{"formula": "fluorinated (111)-oriented slab of bixbyite In2O3 with 10.1 × 10¹⁴ fluorine atoms per cm²", "case": "etch step HCl(g) → Cl (on 1 In) + H (on 1 O) (HCl splitting its H-Cl bond, starting over In and O), 1.78 nm² cell", "xc": "ωB97M-V//r²SCAN+rVV10", "remark": "not checked against measurements; the surface has many forms, and lower ones may exist", "adsorption energy before reaction (negative if bound) [eV]": -0.37, "reaction energy (from the separated reactants to the product) [eV]": -0.87}
{"formula": "α-quartz germanium(IV) oxide", "case": "Y_Ge center, charge +1, spin 1, about C1 symmetry, nucleus: O with 1 Ge at 1.71 Å and 1 Y at 2.07 Å, 2.78 Å from the atom with the most spin", "xc": "PBEsol on HSE06 geometries", "remark": "a lower, rearranged state exists; the ground state is unsure", "isotropic ¹⁷O hyperfine coupling a [MHz]": -11.9, "axial ¹⁷O hyperfine coupling b (A∥ = a + 2b) [MHz]": -11.1, "quadrupole coupling eQVzz/h of ¹⁷O [MHz]": -5.10, "net spin on the atom (in its Voronoi cell) [electrons]": 0.147}
{"formula": "hydroxyl-terminated wurtzite ZnO(0001) with bridging OH at a surface density of 5.6 nm⁻²", "case": "C atom (in C5H13InNO; bonded to 2 H, N and C) of the adsorbed product of the step O-InMe(dmp)* + H2O → O-In(OH)(dmp)* + CH4 (earlier: InMe2(dmp) binds at O-H and loses Me as CH4; dmp = 3-dimethylaminopropyl), coverage 0.92 per nm²", "xc": "r²SCAN ΔSCF on r²SCAN+rVV10 geometries", "remark": "not checked against measurements; the slab has an unscreened polarization field; the product may have lower forms", "core-level C 1s binding-energy shift (relative to C bonded to 2 H, N and C in gaseous InMe2(dmp)) [eV]": -1.88, "initial-state part of the C 1s shift (relative to C bonded to 2 H, N and C in gaseous InMe2(dmp)) [eV]": -1.02, "final-state (screening) part of the C 1s shift (relative to C bonded to 2 H, N and C in gaseous InMe2(dmp)) [eV]": -0.86}
{"formula": "tetragonal perovskite lead(II) titanate", "case": "Li_i center", "xc": "DD-RSH-CAM", "remark": "a lower state may be missing; this method missed its lab check", "highest stable charge [e]": 1, "lowest stable charge [e]": 0.00}
{"formula": "antipolar orthorhombic (Pbca) HfO2 with Ti on 6.25% of the cation sites", "case": "clamped to the polar phase's (001) plane at +2% biaxial strain, in its own lowest orientation, one quasi-random Hf30Ti2O64 cell", "xc": "HSE06 on r²SCAN+rVV10 geometries", "remark": "not checked against measurements", "energy relative to the polar Pca21 film [meV per formula unit]": -2.2}
{"formula": "CoSi2", "sg": "Fm-3m", "case": "O migration by the interstitial mechanism, at the highest saddle for diffusion in three dimensions, O next to 2 Si and 1 Co, host Co displaced off the lattice sites", "xc": "r2SCAN", "vibrational energy ħω of O in the fixed host (lowest of three modes) [meV]": 32, "vibrational energy ħω of O in the fixed host (middle of three modes) [meV]": 75, "vibrational energy ħω of O in the fixed host (highest of three modes) [meV]": 78}
{"formula": "a-In–Ga–Zn–O with cation ratio In:Ga:Zn = 2:3:1", "case": "O atom (bonded to 1 In, 1 Ga and 1 Zn at 1.82 to 2.05 Å), defect-free, quenched sample 4", "xc": "LAK on r²SCAN geometries", "remark": "such values missed their lab check; a learned potential made the glass", "quadrupole coupling C_Q of ¹⁷O [MHz]": -5.15}
{"formula": "aqueous cleavage of the Si-O bond of Si-OH at a corner of the cage Si4O6, whose other corners bear H (a cluster model of SiO2) by HF2⁻", "case": "3 further explicit waters, etchant at 1 mol/L, associative path", "xc": "ωB97M-V/SMD//B3LYP-D4", "remark": "this method missed its lab check", "Gibbs energy barrier at 25 °C (largest rise from the reactants or any minimum reached first) [kJ/mol]": 29.2, "log10 of the Eyring rate per bond in s⁻¹ (25 °C, 1 mol/L of etchant)": 7.7}
{"formula": "Si-Si scission by OH⁻(aq) (Si model cluster: SiH2(SiH3)-SiH3)", "case": "2 further explicit waters, etchant at 1 mol/L, associative path", "xc": "LC-ωPBE-D3(BJ)/SMD//B3LYP-D4", "remark": "this method missed its lab check", "Gibbs energy of the reactant complex relative to the separated reactants (25 °C) [kJ/mol]": 31.8, "Gibbs energy of the first transition state relative to the separated reactants (Si-O forms, 25 °C) [kJ/mol]": 42.8, "Gibbs energy of the first intermediate relative to the separated reactants (adduct, 25 °C) [kJ/mol]": 29.7, "Gibbs energy of the second transition state relative to the separated reactants (Si-Si breaks, 25 °C) [kJ/mol]": 54.4, "Gibbs energy of the second intermediate relative to the separated reactants (with the bond broken and a new group on the center, 25 °C) [kJ/mol]": 41.9, "Gibbs energy of the third transition state relative to the separated reactants (H transfer, 25 °C) [kJ/mol]": 41.7}
{"formula": "a shorted capacitor of polar (Pca21) Hf0.5Zr0.5O2 (001) between Ti-ended TiN(111) electrodes", "case": "8 cation planes thick, ordered alloy, rock-salt TiN strained to fit the film, abrupt single-domain model, polarization counted from cubic fluorite, with 1/2 H added for each outermost cation at its top interface", "xc": "PBEsol on r²SCAN+rVV10 geometries", "remark": "not checked against measurements; such voltages were far off in lab checks, mostly with the wrong sign", "built-in voltage (top electron barrier minus bottom, at zero displacement field) [V]": 0.49}
{"formula": "CH3CH(CH3)OH on C2H5-precovered Ru(0001) (4.9 C2H5/nm²)", "case": "1.02 nm² cell", "xc": "RPBE//rev-vdW-DF2", "remark": "the same calculation in rev-vdW-DF2 missed its lab check on clean surfaces; the layer has a lower arrangement that the search missed; the search may have missed a lower arrangement of the layer", "adsorption energy (negative if bound) [eV]": 0.78, "change in adsorption energy from the clean surface (positive if weaker) [eV]": 0.80}
{"formula": "lead zirconate titanate 50/50 (Pb2ZrTiO6)", "sg": "R3m, no. 160", "case": "Ir_Ti center", "xc": "r2SCAN", "remark": "the spin is unsure", "unpaired electrons (charge +5)": 0.0, "unpaired electrons (charge +4)": 1, "unpaired electrons (charge +3)": 2, "unpaired electrons (charge +2)": 3, "unpaired electrons (charge +1)": 2, "unpaired electrons (charge 0)": 1}